Relaxed structures from a DFT study of Ga on Zr's site next to a vacancy of O in ZrO2 (P21/c)

They can include metastable forms and reference structures, such as a clean host or a free molecule. Learned potentials proposed many of the starting structures, and made any amorphous part.

A periodic cell (GaO95Zr47, charge +2, net moment 1 μB), relaxed in HSE06:
143
Lattice="-4.2653 -10.3944 -5.2491 4.2653 -10.3944 5.2491 -11.1837 5.1972 5.2491" pbc="T T T"
Zr -3.358 -10.179 -3.725
O -4.931 -9.048 -2.762
O -4.483 -11.716 -2.497
O -4.469 -6.513 -2.507
O -7.725 -9.447 -1.885
O -2.604 -14.701 -1.837
O -2.61 -9.494 -1.84
O -2.598 -4.303 -1.828
Zr -6.052 -10.611 -1.526
Zr -6.041 -5.416 -1.528
Zr -3.814 -13.211 -1.103
Zr -8.951 -8.013 -1.099
Zr -3.816 -8.011 -1.106
O -2.097 -17.36 -0.847
O -7.261 -12.07 -0.764
O -2.101 -12.115 -0.799
O -12.433 -6.903 -0.793
O -7.273 -6.854 -0.755
O -2.105 -6.887 -0.79
O -0.218 -19.618 -0.16
O -5.377 -14.344 -0.11
O -0.177 -14.321 -0.12
O -10.518 -9.128 -0.114
O -5.367 -9.13 -0.124
O -0.267 -9.11 -0.122
O -10.534 -3.932 -0.118
O -5.361 -3.928 -0.132
O -0.232 -3.946 -0.123
O -4.914 -11.669 0.127
O -10.088 -6.465 0.119
O -4.926 -6.462 0.119
O -3.038 -13.909 0.779
O -8.174 -8.72 0.764
O -3.036 -8.69 0.787
O -13.37 -3.476 0.792
O -8.174 -3.542 0.761
O -3.033 -3.473 0.762
Zr -1.342 -17.998 1.079
Zr -6.494 -12.773 1.104
Zr -1.362 -12.798 1.093
Zr -11.638 -7.588 1.091
Zr -6.492 -7.576 1.105
Zr -1.375 -7.525 1.091
Zr -11.65 -2.387 1.085
Zr -6.483 -2.403 1.093
Zr -1.338 -2.368 1.107
Zr 0.714 -10.138 1.423
Zr -4.249 -15.377 1.539
Zr 0.9 -15.375 1.541
Zr -9.401 -10.159 1.538
Zr -4.242 -10.176 1.518
Zr -9.403 -4.984 1.533
Zr -4.263 -4.958 1.506
Zr 0.902 -4.982 1.529
Zr -4.253 0.207 1.524
O -2.554 -16.539 1.826
O -2.501 -11.28 1.835
O -12.838 -6.1 1.831
O -2.56 -6.068 1.827
O -7.704 -11.294 1.863
O -7.744 -6.173 1.929
O -7.688 -0.937 1.86
O -2.554 -0.914 1.852
O -5.825 -14.267 2.508
O -0.661 -14.234 2.503
O -10.968 -9.053 2.512
O -5.794 -9.06 2.509
O -0.582 -9.022 2.533
O -10.973 -3.873 2.504
O -5.828 -3.87 2.498
O -0.669 -3.847 2.505
O -5.823 1.323 2.506
O -5.378 -16.928 2.731
O -5.356 -11.733 2.741
O -0.144 -11.679 2.726
O -5.364 -6.518 2.745
O -0.24 -6.5 2.746
O -10.51 -1.357 2.748
O -5.354 -1.336 2.748
O -10.502 -11.674 2.76
O -10.511 -6.535 2.757
O 1.941 -9.782 3.19
O -8.649 -14.717 3.419
O -3.472 -14.683 3.38
O -3.456 -9.488 3.4
O -8.596 -9.411 3.44
O -8.628 -4.264 3.396
O -3.485 -4.268 3.387
O -8.621 0.886 3.422
Zr -6.948 -15.821 3.723
Zr -12.075 -10.606 3.716
Zr -6.932 -10.635 3.712
Zr -1.794 -10.634 3.745
Zr -12.11 -5.423 3.689
Zr -6.934 -5.404 3.74
Zr -1.802 -5.381 3.714
Zr -12.078 -0.222 3.723
Zr -6.925 -0.229 3.742
Zr -9.854 -13.225 4.126
Zr -4.699 -13.23 4.149
Zr 0.502 -13.186 4.146
Zr -4.655 -8.001 4.125
Zr -9.837 -2.812 4.14
Zr -9.834 -7.979 4.172
Zr 0.399 -7.926 4.204
Zr -4.689 -2.81 4.153
Zr -9.854 2.365 4.169
O 2.19 -12.014 4.422
O -8.139 -12.096 4.45
O -2.995 -12.091 4.465
O -2.969 -6.889 4.463
O -8.151 -1.717 4.485
O -8.232 -6.703 4.713
O -6.27 -9.115 5.137
O -1.122 -9.134 5.128
O -6.259 -3.932 5.117
O -10.987 -11.676 5.372
O -5.803 -11.656 5.364
O -0.658 -11.666 5.361
O -5.773 -6.486 5.364
O -0.628 -6.499 5.357
O -10.983 -6.44 5.36
O -10.951 -1.278 5.377
O -5.808 -1.26 5.384
O -10.9 3.878 5.401
O 1.255 -8.778 5.919
O -3.933 -8.719 6.022
O -3.925 -3.514 6.031
O -9.078 1.68 6.014
O -9.095 -8.571 6.14
O -9.058 -3.627 6.092
Zr -7.259 -7.712 6.288
Zr -2.255 -7.589 6.368
Zr -7.357 -2.371 6.369
Zr -5.09 -10.221 6.794
Zr -5.165 -4.95 6.779
O -8.557 -11.252 7.061
O -3.489 -6.143 7.111
O -8.588 -0.916 7.093
O -6.632 -3.767 7.716
O -6.645 -9.08 7.766
O -6.627 -6.453 7.927
Ga -7.682 -5.496 9.231

A periodic cell (GaO95Zr47, charge +1), relaxed in HSE06:
143
Lattice="-4.2653 -10.3944 -5.2491 4.2653 -10.3944 5.2491 -11.1837 5.1972 5.2491" pbc="T T T"
Zr -3.368 -10.198 -3.742
O -4.93 -9.056 -2.762
O -4.485 -11.724 -2.486
O -4.47 -6.518 -2.503
O -7.736 -9.463 -1.868
O -2.591 -14.686 -1.849
O -2.611 -9.5 -1.842
O -2.602 -4.313 -1.826
Zr -6.053 -10.616 -1.524
Zr -6.044 -5.412 -1.521
Zr -3.807 -13.216 -1.099
Zr -8.953 -8.016 -1.099
Zr -3.817 -8.021 -1.11
O -2.095 -17.314 -0.802
O -7.261 -12.077 -0.764
O -2.092 -12.107 -0.786
O -12.452 -6.89 -0.786
O -7.274 -6.86 -0.755
O -2.108 -6.892 -0.801
O -0.25 -19.625 -0.175
O -5.374 -14.336 -0.116
O -0.178 -14.318 -0.117
O -10.522 -9.126 -0.119
O -5.377 -9.131 -0.125
O -0.258 -9.102 -0.122
O -0.239 -3.956 -0.116
O -10.539 -3.934 -0.125
O -5.365 -3.93 -0.126
O -4.918 -11.668 0.131
O -10.098 -6.469 0.118
O -4.926 -6.464 0.124
O -3.031 -13.916 0.776
O -8.181 -8.716 0.771
O -3.048 -8.693 0.781
O -13.384 -3.484 0.783
O -8.178 -3.543 0.754
O -3.036 -3.484 0.774
Zr -1.342 -17.984 1.094
Zr -6.497 -12.776 1.105
Zr -1.349 -12.784 1.105
Zr -11.648 -7.584 1.094
Zr -6.493 -7.578 1.105
Zr -1.372 -7.536 1.083
Zr -11.657 -2.385 1.08
Zr -6.485 -2.402 1.095
Zr -1.331 -2.369 1.101
Zr -4.25 -15.388 1.522
Zr 0.897 -15.373 1.543
Zr -9.408 -10.16 1.54
Zr -4.247 -10.178 1.521
Zr 0.755 -10.093 1.491
Zr -9.406 -4.983 1.524
Zr -4.25 -4.964 1.517
Zr 0.897 -4.992 1.531
Zr -4.251 0.207 1.523
O -2.552 -16.53 1.845
O -2.53 -11.297 1.841
O -12.838 -6.103 1.841
O -2.547 -6.079 1.834
O -7.708 -11.291 1.862
O -7.744 -6.173 1.917
O -7.693 -0.931 1.852
O -2.552 -0.912 1.853
O -5.829 -14.273 2.5
O -0.665 -14.248 2.505
O -5.804 -9.064 2.513
O -10.97 -9.04 2.51
O -0.662 -9.042 2.487
O -10.974 -3.87 2.498
O -5.819 -3.873 2.496
O -0.661 -3.865 2.508
O -5.817 1.326 2.494
O -5.381 -16.929 2.736
O -5.366 -11.737 2.743
O -0.176 -11.706 2.733
O -5.37 -6.525 2.75
O -0.213 -6.542 2.745
O -10.518 -1.343 2.738
O -5.359 -1.339 2.749
O -10.504 -11.657 2.768
O -10.511 -6.524 2.766
O 1.746 -9.612 3.268
O -8.656 -14.718 3.414
O -3.479 -14.686 3.385
O -3.468 -9.495 3.4
O -8.611 -4.255 3.358
O -3.476 -4.286 3.402
O -8.625 0.907 3.416
O -8.605 -9.412 3.451
Zr -6.956 -15.826 3.715
Zr -12.074 -10.606 3.726
Zr -6.939 -10.633 3.718
Zr -1.796 -10.64 3.742
Zr -12.104 -5.414 3.711
Zr -6.934 -5.405 3.732
Zr -1.767 -5.415 3.725
Zr -12.078 -0.226 3.723
Zr -6.933 -0.218 3.734
Zr -9.869 -13.229 4.121
Zr -4.701 -13.233 4.143
Zr 0.51 -8.055 4.136
Zr -4.659 -8.009 4.136
Zr -9.831 -2.824 4.133
Zr -4.683 -2.821 4.148
Zr 0.501 -13.189 4.155
Zr -9.842 -7.968 4.178
Zr -9.888 2.394 4.193
O -8.145 -12.104 4.445
O 2.193 -12.053 4.444
O -3 -12.094 4.469
O -2.978 -6.893 4.459
O -8.155 -1.692 4.468
O -8.227 -6.706 4.695
O -6.274 -9.114 5.149
O -1.091 -9.143 5.106
O -6.257 -3.937 5.106
O -10.972 -11.676 5.38
O -5.811 -11.654 5.364
O -0.662 -11.673 5.37
O -5.773 -6.488 5.376
O -0.636 -6.489 5.362
O -10.964 -6.426 5.391
O -10.954 -1.275 5.368
O -5.813 -1.259 5.384
O -10.898 3.859 5.426
O 1.253 -8.752 5.971
O -3.916 -8.727 6.01
O -9.043 -3.62 5.985
O -3.931 -3.513 6.035
O -9.078 1.669 6.005
O -9.104 -8.56 6.148
Zr -7.277 -7.69 6.301
Zr -2.229 -7.579 6.347
Zr -7.375 -2.368 6.35
Zr -5.093 -10.203 6.8
Zr -5.18 -4.945 6.781
O -8.558 -11.249 7.054
O -3.498 -6.153 7.112
O -8.598 -0.93 7.104
O -6.623 -3.734 7.698
O -6.647 -9.046 7.778
O -6.768 -6.38 7.907
Ga -7.912 -5.376 9.166

A periodic cell (GaO95Zr47, charge -1), relaxed in HSE06:
143
Lattice="-4.2653 -10.3944 -5.2491 4.2653 -10.3944 5.2491 -11.1837 5.1972 5.2491" pbc="T T T"
Zr -3.392 -10.222 -3.755
O -4.943 -9.063 -2.743
O -4.5 -11.711 -2.456
O -4.472 -6.539 -2.503
O -2.614 -14.706 -1.82
O -7.754 -9.476 -1.841
O -2.61 -9.505 -1.845
O -2.6 -4.288 -1.843
Zr -6.058 -10.612 -1.506
Zr -6.029 -5.412 -1.533
Zr -3.819 -13.214 -1.092
Zr -8.958 -8.006 -1.093
Zr -3.79 -8.024 -1.104
O -2.097 -17.362 -0.84
O -7.264 -12.085 -0.774
O -2.107 -12.104 -0.79
O -12.376 -6.913 -0.803
O -7.238 -6.894 -0.793
O -2.092 -6.905 -0.778
O -0.319 -19.6 -0.141
O -5.378 -14.342 -0.114
O -0.232 -14.336 -0.126
O -10.517 -9.132 -0.121
O -5.359 -9.126 -0.111
O -0.232 -9.138 -0.132
O -10.529 -3.94 -0.121
O -5.36 -3.919 -0.133
O -0.243 -3.944 -0.123
O -4.929 -11.665 0.146
O -10.056 -6.463 0.12
O -4.911 -6.453 0.111
O -3.051 -13.886 0.799
O -8.185 -8.693 0.789
O -3.019 -8.706 0.795
O -13.395 -3.521 0.764
O -8.198 -3.495 0.791
O -3.021 -3.491 0.763
Zr -1.326 -18.002 1.098
Zr -6.515 -12.785 1.107
Zr -1.343 -12.786 1.097
Zr -11.647 -7.587 1.087
Zr -6.482 -7.569 1.094
Zr -1.321 -7.577 1.098
Zr -11.681 -2.394 1.083
Zr -6.497 -2.374 1.102
Zr -1.309 -2.335 1.089
Zr -4.245 -15.374 1.539
Zr 0.902 -15.37 1.516
Zr -9.402 -10.176 1.528
Zr -4.247 -10.176 1.537
Zr 0.934 -10.238 1.46
Zr -9.41 -4.982 1.528
Zr -4.241 -4.96 1.502
Zr 0.912 -4.953 1.513
Zr -4.266 0.211 1.547
O -2.535 -16.496 1.814
O -7.692 -11.291 1.843
O -2.521 -11.284 1.839
O -12.824 -6.091 1.832
O -7.692 -6.09 1.827
O -2.539 -6.091 1.819
O -7.704 -0.888 1.826
O -2.558 -0.893 1.871
O -0.666 -14.255 2.495
O -5.805 -14.25 2.512
O -10.967 -9.059 2.506
O -5.809 -9.058 2.507
O -0.51 -9.056 2.548
O -10.983 -3.866 2.494
O -5.817 -3.86 2.489
O -0.66 -3.845 2.508
O -5.828 1.342 2.507
O -5.341 -16.925 2.742
O -0.19 -11.718 2.747
O -10.504 -6.533 2.745
O -5.353 -6.529 2.72
O -0.232 -6.516 2.747
O -10.524 -1.344 2.749
O -10.51 -11.692 2.757
O -5.36 -11.723 2.766
O -5.379 -1.327 2.751
O -8.624 -14.704 3.415
O -3.479 -14.695 3.413
O -8.631 -9.495 3.41
O -3.461 -9.484 3.406
O -8.657 -4.307 3.426
O -3.486 -4.282 3.387
O -8.665 0.905 3.407
Zr -6.936 -15.817 3.716
Zr -12.083 -10.619 3.717
Zr -6.946 -10.631 3.742
Zr -1.774 -10.621 3.73
Zr -12.094 -5.421 3.703
Zr -6.93 -5.42 3.714
Zr -1.799 -5.399 3.708
Zr -12.072 -0.212 3.725
Zr -6.971 -0.204 3.722
Ga 2.557 -10.169 3.913
Zr -9.899 -13.278 4.119
Zr -9.825 -8.022 4.149
Zr -4.704 -8.011 4.148
Zr -9.901 2.46 4.128
Zr -4.698 -13.214 4.158
Zr 0.511 -13.185 4.159
Zr 0.404 -7.954 4.179
Zr -9.848 -2.814 4.15
Zr -4.704 -2.821 4.164
O -2.975 -6.899 4.447
O -8.143 -1.711 4.449
O -8.163 -12.114 4.451
O -2.985 -12.092 4.457
O 2.155 -11.967 4.517
O -8.138 -6.895 4.455
O -6.255 -9.138 5.129
O -1.121 -9.13 5.129
O -6.279 -3.931 5.106
O -5.807 -6.451 5.309
O -10.982 -11.682 5.369
O -5.829 -11.672 5.381
O -0.663 -11.652 5.377
O -10.966 -6.473 5.354
O -0.636 -6.479 5.359
O -10.949 -1.269 5.376
O -5.81 -1.261 5.373
O -10.827 3.793 5.517
O -9.088 -8.699 6.037
O -3.936 -8.687 6.032
O 1.22 -8.725 6
O -3.933 -3.505 6.023
O -9.047 1.668 6.034
O -9.104 -3.479 6.091
Zr -2.25 -7.569 6.352
Zr -7.373 -7.523 6.393
Zr -7.364 -2.376 6.36
Zr -5.159 -10.16 6.785
Zr -5.192 -5.007 6.808
O -8.599 -11.314 7.09
O -8.6 -6.089 7.06
O -3.383 -6.059 7.06
O -8.576 -0.889 7.084
O -6.634 -3.776 7.7
O -6.757 -9.09 7.755
O -6.075 -6.628 7.862

A periodic cell (GaO95Zr47, charge +2, net moment 1 μB), relaxed in DD-r2SCAN (20.6% exact exchange):
143
Lattice="-4.2734 -10.3983 -5.2344 4.2734 -10.3983 5.2344 -11.1317 5.1992 5.2344" pbc="T T T"
Zr -3.367 -10.187 -3.712
O -4.938 -9.048 -2.745
O -4.473 -11.722 -2.495
O -4.46 -6.516 -2.504
O -7.727 -9.469 -1.86
O -2.624 -14.733 -1.807
O -2.631 -9.522 -1.811
O -2.614 -4.325 -1.801
Zr -6.041 -10.609 -1.518
Zr -6.029 -5.41 -1.522
Zr -3.812 -13.211 -1.099
Zr -8.934 -8.009 -1.094
Zr -3.812 -8.007 -1.1
O -2.075 -17.393 -0.866
O -7.231 -12.095 -0.775
O -2.083 -12.144 -0.817
O -12.385 -6.929 -0.809
O -7.242 -6.874 -0.768
O -2.085 -6.914 -0.806
O -0.229 -19.629 -0.149
O -5.372 -14.35 -0.102
O -0.186 -14.326 -0.112
O -10.498 -9.133 -0.107
O -5.361 -9.134 -0.115
O -0.274 -9.115 -0.113
O -10.514 -3.933 -0.11
O -5.352 -3.93 -0.125
O -0.241 -3.946 -0.116
O -4.894 -11.67 0.122
O -10.054 -6.465 0.115
O -4.905 -6.461 0.115
O -3.047 -13.888 0.799
O -8.164 -8.703 0.78
O -3.043 -8.668 0.808
O -8.162 -3.526 0.774
O -3.036 -3.452 0.78
O -13.352 -3.449 0.815
Zr -1.332 -18.011 1.077
Zr -6.474 -12.782 1.105
Zr -1.355 -12.806 1.092
Zr -11.601 -7.594 1.091
Zr -6.469 -7.583 1.103
Zr -1.366 -7.534 1.091
Zr -11.615 -2.391 1.085
Zr -6.46 -2.407 1.091
Zr -1.329 -2.371 1.104
Zr 0.72 -10.147 1.418
Zr -4.234 -15.388 1.535
Zr 0.901 -15.384 1.538
Zr -9.371 -10.167 1.535
Zr -4.227 -10.185 1.515
Zr -9.374 -4.989 1.53
Zr -4.246 -4.963 1.503
Zr 0.901 -4.987 1.526
Zr -4.238 0.203 1.523
O -2.526 -16.525 1.802
O -7.662 -11.277 1.844
O -2.469 -11.257 1.81
O -12.779 -6.076 1.806
O -2.528 -6.046 1.803
O -7.646 -0.915 1.836
O -2.527 -0.895 1.836
O -7.706 -6.161 1.914
O -5.809 -14.271 2.509
O -0.658 -14.235 2.503
O -10.937 -9.055 2.513
O -5.778 -9.061 2.51
O -0.574 -9.03 2.53
O -10.942 -3.872 2.505
O -5.81 -3.869 2.498
O -0.665 -3.846 2.505
O -5.806 1.327 2.506
O -5.348 -16.934 2.72
O -10.456 -11.682 2.749
O -5.324 -11.738 2.729
O -0.124 -11.684 2.717
O -10.467 -6.539 2.746
O -5.333 -6.521 2.735
O -0.223 -6.507 2.735
O -10.465 -1.356 2.735
O -5.324 -1.338 2.738
O 1.943 -9.786 3.204
O -8.637 -14.747 3.435
O -3.466 -14.708 3.388
O -3.452 -9.513 3.412
O -8.604 -4.279 3.398
O -3.479 -4.291 3.399
O -8.602 0.866 3.433
O -8.573 -9.428 3.452
Zr -6.915 -15.82 3.716
Zr -12.028 -10.605 3.709
Zr -6.898 -10.633 3.705
Zr -1.774 -10.632 3.736
Zr -12.064 -5.419 3.681
Zr -6.9 -5.4 3.731
Zr -1.782 -5.379 3.707
Zr -12.03 -0.215 3.715
Zr -6.892 -0.223 3.733
Zr -9.818 -13.224 4.119
Zr -4.672 -13.229 4.137
Zr 0.519 -13.182 4.136
Zr -4.63 -8 4.117
Zr -9.794 -2.807 4.129
Zr -4.663 -2.806 4.145
Zr -9.797 -7.975 4.163
Zr 0.419 -7.93 4.187
Zr -9.813 2.373 4.158
O -8.086 -12.123 4.421
O -2.954 -12.117 4.433
O 2.215 -12.024 4.398
O -2.93 -6.913 4.432
O -8.097 -1.733 4.458
O -8.192 -6.707 4.699
O -6.244 -9.119 5.13
O -1.105 -9.138 5.118
O -6.231 -3.935 5.114
O -5.76 -11.657 5.345
O -0.63 -11.667 5.343
O -5.736 -6.487 5.35
O -0.6 -6.498 5.339
O -10.933 -6.439 5.34
O -10.93 -11.677 5.354
O -10.893 -1.275 5.359
O -5.765 -1.258 5.366
O -10.844 3.887 5.379
O 1.26 -8.763 5.922
O -3.916 -8.7 6.025
O -3.911 -3.493 6.04
O -9.048 1.706 6.02
O -9.068 -8.547 6.149
O -9.02 -3.612 6.083
Zr -7.224 -7.713 6.281
Zr -2.224 -7.594 6.351
Zr -7.313 -2.376 6.354
Zr -5.055 -10.228 6.775
Zr -5.134 -4.957 6.768
O -8.489 -11.228 7.022
O -3.44 -6.122 7.075
O -8.523 -0.894 7.056
O -6.606 -3.773 7.711
O -6.606 -9.077 7.753
O -6.575 -6.448 7.909
Ga -7.62 -5.492 9.212

A periodic cell (GaO95Zr47, charge +1), relaxed in DD-r2SCAN (20.6% exact exchange):
143
Lattice="-4.2734 -10.3983 -5.2344 4.2734 -10.3983 5.2344 -11.1317 5.1992 5.2344" pbc="T T T"
Zr -3.377 -10.202 -3.728
O -4.936 -9.054 -2.744
O -4.476 -11.726 -2.484
O -4.46 -6.519 -2.499
O -2.609 -14.711 -1.821
O -7.736 -9.482 -1.843
O -2.631 -9.523 -1.813
O -2.618 -4.332 -1.798
Zr -6.041 -10.611 -1.516
Zr -6.032 -5.404 -1.516
Zr -3.803 -13.212 -1.094
Zr -8.935 -8.01 -1.094
Zr -3.812 -8.014 -1.103
O -2.076 -17.338 -0.816
O -7.231 -12.098 -0.775
O -2.075 -12.131 -0.802
O -12.405 -6.911 -0.799
O -7.243 -6.878 -0.767
O -2.087 -6.915 -0.816
O -0.261 -19.631 -0.165
O -5.368 -14.341 -0.108
O -0.186 -14.321 -0.108
O -10.501 -9.127 -0.11
O -5.37 -9.133 -0.115
O -0.263 -9.105 -0.112
O -0.246 -3.952 -0.11
O -10.518 -3.933 -0.116
O -5.356 -3.929 -0.118
O -4.899 -11.667 0.126
O -10.063 -6.466 0.115
O -4.904 -6.461 0.121
O -3.037 -13.895 0.795
O -8.17 -8.698 0.786
O -3.053 -8.67 0.802
O -13.363 -3.456 0.806
O -8.166 -3.524 0.768
O -3.039 -3.46 0.791
Zr -1.332 -17.994 1.093
Zr -6.476 -12.783 1.105
Zr -1.341 -12.791 1.105
Zr -11.612 -7.588 1.094
Zr -6.469 -7.583 1.104
Zr -1.361 -7.543 1.083
Zr -11.621 -2.387 1.08
Zr -6.462 -2.405 1.095
Zr -1.323 -2.368 1.099
Zr -4.234 -15.396 1.519
Zr 0.899 -15.38 1.541
Zr -9.378 -10.165 1.538
Zr -4.233 -10.184 1.519
Zr 0.763 -10.103 1.493
Zr -9.377 -4.985 1.522
Zr -4.232 -4.966 1.514
Zr 0.898 -4.994 1.528
Zr -4.236 0.205 1.521
O -2.523 -16.515 1.824
O -7.666 -11.272 1.844
O -2.501 -11.275 1.818
O -12.781 -6.078 1.818
O -2.515 -6.055 1.81
O -7.65 -0.907 1.831
O -2.525 -0.89 1.835
O -7.705 -6.158 1.902
O -5.812 -14.274 2.501
O -0.661 -14.248 2.505
O -5.788 -9.062 2.514
O -10.937 -9.039 2.512
O -0.652 -9.046 2.49
O -10.943 -3.866 2.499
O -5.801 -3.869 2.497
O -0.657 -3.86 2.507
O -5.8 1.332 2.494
O -5.349 -16.933 2.724
O -5.335 -11.739 2.732
O -0.161 -11.711 2.724
O -5.338 -6.524 2.741
O -0.196 -6.546 2.734
O -10.472 -1.341 2.727
O -5.328 -1.338 2.74
O -10.458 -11.661 2.758
O -10.467 -6.525 2.755
O 1.755 -9.627 3.271
O -8.639 -14.743 3.43
O -3.472 -14.708 3.394
O -3.463 -9.517 3.411
O -8.587 -4.267 3.362
O -3.468 -4.304 3.412
O -8.605 0.892 3.426
O -8.58 -9.425 3.463
Zr -6.922 -15.823 3.708
Zr -12.026 -10.601 3.719
Zr -6.905 -10.629 3.711
Zr -1.777 -10.635 3.734
Zr -12.057 -5.407 3.705
Zr -6.9 -5.398 3.724
Zr -1.747 -5.409 3.716
Zr -12.028 -0.217 3.716
Zr -6.9 -0.21 3.727
Zr -9.831 -13.225 4.115
Zr -4.674 -13.229 4.133
Zr 0.516 -13.184 4.144
Zr 0.524 -8.051 4.126
Zr -4.633 -8.004 4.127
Zr -9.789 -2.817 4.123
Zr -4.657 -2.814 4.141
Zr -9.804 -7.961 4.17
Zr -9.846 2.406 4.178
O -8.092 -12.126 4.417
O -2.96 -12.116 4.439
O 2.217 -12.062 4.417
O -2.938 -6.913 4.43
O -8.102 -1.706 4.443
O -8.185 -6.71 4.68
O -6.247 -9.116 5.142
O -1.077 -9.145 5.1
O -6.228 -3.937 5.103
O -5.768 -11.654 5.346
O -0.606 -6.488 5.342
O -10.914 -11.674 5.362
O -0.634 -11.672 5.352
O -5.735 -6.487 5.362
O -10.913 -6.423 5.372
O -10.895 -1.27 5.351
O -5.769 -1.255 5.367
O -10.844 3.872 5.402
O -3.899 -8.707 6.012
O 1.259 -8.735 5.972
O -9.001 -3.607 5.981
O -3.915 -3.493 6.041
O -9.047 1.696 6.009
O -9.075 -8.535 6.158
Zr -7.24 -7.69 6.293
Zr -2.197 -7.583 6.33
Zr -7.329 -2.371 6.336
Zr -5.057 -10.208 6.781
Zr -5.147 -4.951 6.771
O -8.489 -11.223 7.016
O -3.45 -6.132 7.078
O -8.533 -0.907 7.07
O -6.592 -3.735 7.692
O -6.609 -9.043 7.763
O -6.707 -6.375 7.891
Ga -7.849 -5.372 9.146

A periodic cell (GaO95Zr47, charge -1), relaxed in DD-r2SCAN (20.6% exact exchange):
143
Lattice="-4.2734 -10.3983 -5.2344 4.2734 -10.3983 5.2344 -11.1317 5.1992 5.2344" pbc="T T T"
Zr -3.399 -10.23 -3.746
O -4.947 -9.063 -2.729
O -4.49 -11.716 -2.455
O -4.462 -6.541 -2.5
O -2.632 -14.736 -1.792
O -7.758 -9.504 -1.811
O -2.627 -9.531 -1.819
O -2.614 -4.309 -1.817
Zr -6.045 -10.61 -1.5
Zr -6.017 -5.408 -1.526
Zr -3.813 -13.213 -1.088
Zr -8.938 -8.004 -1.089
Zr -3.787 -8.021 -1.1
O -2.077 -17.388 -0.854
O -7.23 -12.113 -0.79
O -2.087 -12.132 -0.807
O -12.326 -6.939 -0.818
O -7.205 -6.919 -0.809
O -2.073 -6.93 -0.795
O -0.332 -19.619 -0.14
O -5.371 -14.347 -0.107
O -0.238 -14.343 -0.118
O -10.494 -9.137 -0.114
O -5.353 -9.13 -0.104
O -0.24 -9.142 -0.125
O -10.508 -3.942 -0.114
O -5.352 -3.921 -0.125
O -0.25 -3.947 -0.115
O -4.907 -11.666 0.141
O -10.021 -6.462 0.116
O -4.889 -6.453 0.107
O -3.056 -13.866 0.819
O -8.177 -8.672 0.809
O -3.025 -8.685 0.814
O -13.374 -3.497 0.783
O -8.187 -3.475 0.809
O -3.023 -3.468 0.779
Zr -1.318 -18.012 1.096
Zr -6.491 -12.795 1.106
Zr -1.333 -12.794 1.096
Zr -11.609 -7.593 1.086
Zr -6.459 -7.577 1.094
Zr -1.312 -7.586 1.097
Zr -11.644 -2.399 1.079
Zr -6.472 -2.38 1.099
Zr -1.299 -2.337 1.086
Zr -4.228 -15.385 1.534
Zr 0.903 -15.381 1.513
Zr -9.372 -10.185 1.525
Zr -4.231 -10.184 1.533
Zr 0.936 -10.241 1.458
Zr -9.379 -4.988 1.525
Zr -4.222 -4.966 1.5
Zr 0.912 -4.961 1.511
Zr -4.249 0.209 1.543
O -2.503 -16.478 1.791
O -7.646 -11.271 1.819
O -2.49 -11.264 1.814
O -12.765 -6.069 1.807
O -7.648 -6.07 1.806
O -2.507 -6.071 1.797
O -7.659 -0.867 1.803
O -2.528 -0.869 1.847
O -5.786 -14.254 2.511
O -0.66 -14.257 2.496
O -10.934 -9.061 2.507
O -5.792 -9.059 2.508
O -0.511 -9.061 2.544
O -10.95 -3.864 2.494
O -5.798 -3.859 2.49
O -0.656 -3.844 2.508
O -5.81 1.345 2.506
O -5.31 -16.933 2.729
O -10.463 -11.701 2.744
O -0.17 -11.723 2.735
O -10.458 -6.537 2.733
O -5.321 -6.533 2.71
O -0.212 -6.524 2.735
O -10.477 -1.346 2.735
O -5.346 -1.33 2.738
O -5.328 -11.729 2.753
O -8.603 -14.73 3.427
O -3.472 -14.722 3.424
O -8.611 -9.52 3.423
O -3.455 -9.509 3.417
O -8.635 -4.329 3.435
O -3.478 -4.306 3.398
O -8.642 0.882 3.417
Zr -6.902 -15.818 3.707
Zr -12.033 -10.618 3.709
Zr -6.911 -10.629 3.733
Zr -1.753 -10.619 3.719
Zr -12.045 -5.417 3.694
Zr -6.895 -5.416 3.706
Zr -1.775 -5.397 3.7
Zr -12.023 -0.207 3.717
Zr -6.934 -0.2 3.713
Ga 2.578 -10.188 3.886
Zr -9.86 -13.279 4.11
Zr -4.67 -13.214 4.146
Zr 0.526 -13.182 4.148
Zr -9.783 -8.018 4.14
Zr -4.677 -8.008 4.138
Zr -9.805 -2.809 4.138
Zr -9.855 2.461 4.118
Zr 0.429 -7.96 4.164
Zr -4.675 -2.817 4.154
O -8.108 -12.14 4.42
O -2.943 -12.118 4.426
O -8.084 -6.915 4.432
O -2.935 -6.922 4.417
O -8.087 -1.732 4.419
O 2.187 -11.981 4.483
O -6.227 -9.14 5.123
O -1.103 -9.135 5.119
O -6.248 -3.934 5.101
O -10.923 -11.685 5.349
O -10.906 -6.472 5.336
O -5.764 -6.45 5.295
O -0.607 -6.477 5.34
O -5.785 -11.673 5.36
O -0.632 -11.654 5.357
O -10.891 -1.267 5.356
O -5.766 -1.259 5.354
O -10.768 3.798 5.495
O -9.057 -8.674 6.045
O -3.916 -8.669 6.034
O 1.219 -8.696 6.012
O -3.916 -3.484 6.029
O -9.012 1.688 6.04
O -9.071 -3.458 6.089
Zr -2.217 -7.575 6.335
Zr -7.319 -2.382 6.343
Zr -7.327 -7.53 6.38
Zr -5.119 -10.17 6.766
Zr -5.155 -5.011 6.794
O -8.524 -6.058 7.039
O -3.334 -6.041 7.024
O -8.51 -0.869 7.049
O -8.531 -11.294 7.051
O -6.712 -9.089 7.739
O -6.601 -3.781 7.69
O -6.025 -6.631 7.844
